Simulation summary

Crystal  Symmetry  Theory  Result
La$_{15}$Mg$_4$In  P4/mmm, tetragonal  r2SCAN meta-GGA  interband ε2 (0.5 eV) 52; interband ε2 (0.75 eV) 43; interband ε2 (1 eV) 46; interband ε2 (1.25 eV) 41; interband ε2 (1.5 eV) 36; interband ε2 (2 eV) 21
Cr(NH3)F3  Aem2  r2SCAN+U+rVV10  electrons per atom (filled shells, Cr 3d) 3.9; band centre from the valence band top (filled shells, Cr 3d) -1.82 eV; electrons per atom (filled shells, N 2p) 4.3; band centre from the valence band top (filled shells, N 2p) -4.53 eV; electrons per atom (filled shells, H 1s) 0.4; band centre from the valence band top (filled shells, H 1s) -5.87 eV